Calculated properties

DFT (PBE) run on Cd3HgSe3S (#6) finished: E_form = -0.5 eV/atom
DFT (PBEsol) run on half-Heusler YAuSn (#216), neutral Y(Au), 24 atoms per supercell, pure elements as reference (remark: doubtful) finished: formation energy = 4.4 eV
PBE+D3 run on SrCu2O3 (#59), (100) facet, film thickness 7.9 Å finished: E_vac − E_CBM = 4.2 eV
PBE+D3(BJ) run on Bi2InSbTe6 (#6) finished: E_form = -0.2 eV/atom
DFT (PBE) run on Pd3Ag (#139), (100) facet, film thickness 3.9 Å finished: E_vac − E_F = 4.7 eV
MACE-MPA-0 (machine-learned potential) run on BeTa2 (#140), (101) facet, film thickness 7.5 Å finished: surface energy per unit area = 2.4 J m-2
MACE-MPA-0 (machine-learned potential) run on CrSb2 (#58), Sn(Sb), 1 out of 16 (remark: not the ground state) finished: energy of substitution = 0.4 eV
PBE+U run on Na2Li2InVO6 (#8) (remark: doubtful) finished: average electron effective mass = 4.29 mₑ
DFT (PBE) run on Zr2PtNi (#11), (010) facet, film thickness 8.4 Å finished: calculated bandgap = 0.0 eV
HSE06+D3(BJ) run on LiAsSe2 (Cc), (010) surface, 5.4 Å film finished: ionization potential (IP) = 5.8 eV
DFT (LDA) run on CdZn5O6 (#156), P(O) (site 4 of 6), 16.7% P substitution finished: calculated electronic gap between occupied and empty levels = 0.000 eV
DFT (PBEsol) run on RbMo3Te3 (P63/m), (0001) surface, 11.4 Å film finished: calculated bandgap = 0.0 eV
MS2 run on TaWAl10 (#149) (remark: doubtful) finished: D(E) averaged from about 0.4 eV below to about 0.4 eV above E_F = 0.271 states/eV per atom
PBE+D3 run on BaCa2F6 (Immm), (010) surface, 8.7 Å film finished: calculated bandgap = 5.0 eV
DFT (PBE) run on gaspéite (NiCO3), Cr(Ni), 1 out of 8 finished: cell length a = 4.647 Å, unit-cell parameter c = 14.94 Å, mean dopant-site bond length (CN = 6) = 2.035 Å, change in cell volume per atom = 0.923 %
DFT (PBEsol) run on HfTe2, neutral Te(Hf) in a sheet, calculated in a cell of 36 atoms finished: E_vac − E_F = 4.7 eV
DFT (PBEsol) run on HfSiO4 (P21/c), (001) surface, 10.0 Å film (remark: doubtful: it includes the strain energy of another functional's geometry) finished: surface energy per unit area = 1.2 J m-2
DFT (PBEsol) run on YTaO4 (P2/c), (010) surface, 5.4 Å film finished: E_vac − E_CBM = 2.8 eV
RPBE run on Au3Bi (Pmmn), (100) surface, 4.6 Å film finished: E_vac − E_F = 5.0 eV
DFT (r2SCAN) run on HfTi2Si3C6 (#157), B(C) (next to 3 Si and 1 Ti), 16.7% B substitution finished: calculated electronic gap between occupied and empty levels = 0.040 eV
DFT (PBEsol) run on VCo2NiSi2 (#11), (010) facet, film thickness 7.1 Å finished: E_vac − E_F = 4.9 eV
MACE-MPA-0 (machine-learned potential) run on MgZn4O5 (#44) finished: K_0 = 127 GPa
DFT (PBE) run on GaAl2N3 (#8), neutral V(N) (site 6 of 6), calculated in a cell of 24 atoms (remark: doubtful) finished: net spin magnetic moment per cell = 0.458 μ_B, maximum spin magnetic moment on a single atom = 0.056 μ_B
PET-MAD-S 1.6 (machine-learned potential) run on φ-AgIn2, (101) facet, film thickness 6.7 Å finished: surface energy per unit area = 0.6 J m-2